Simulation summary

We ran DFT-r2SCAN on hexagonal SZn and found that its ion-clamped dielectric constant is 5.31. In the lab, SZn (phase not stated) shows an electronic permittivity of 5.14 (298 K).